DFT results

Au13In3 (space group P-6m2), cadmium-for-indium substitution (site 1 of 2), 1 out of 6 | PBEsol (remark: doubtful) | substitution energy 0.0 eV
CaNiCu4 (space group P-6m2) | LDA (remark: doubtful: it includes the strain energy of another functional's geometry) | ΔH_f -0.1 eV per atom
TiGaO3 (space group R3c) | r2SCAN | ΔH_f -2.5 eV per atom
Co7NiCu4 (space group P3m1), palladium-for-cobalt substitution (site 4 of 7), 14.3% Pd-doped | r2SCAN | mean density of states in a window of roughly ±0.4 eV centred on E_F 0.632 states/eV per atom | net spin magnetisation per cell 11.29 μ_B | maximum atom-resolved spin moment 1.966 μ_B
InSiTeS2, isolated sheet | GW (G₀W₀@r2SCAN) | calculated energy gap 3.1 eV
Ga2SiS (110) (space group I-42d), film thickness 9.8 Å | PBEsol | conduction band minimum below the vacuum level 4.4 eV
Ba3Zn2P4 (space group C2/m), silver-for-zinc substitution, 1 out of 8 | r2SCAN | substitution energy 0.8 eV
CTa2, thin film exposing the (11-20) face, ~8 Å thick, outermost Ta replaced by Cr | r2SCAN | net magnetization 0.6 μ_B/atom